Computed values

According to GAM, the point defect Al_{Ga} in Ga4Pt5Ba2 in Fmmm, no. 69 (1 in 12) (remark: doubtful: it includes the strain energy of another functional's geometry) has an energy of substitution of 0.48 eV. According to r2SCAN+D3(BJ), the point defect Cl_{S} (site 3 of 3) in PtZrS3Se in P3m1, no. 156 (1 in 12) has an energy of substitution of -0.18 eV.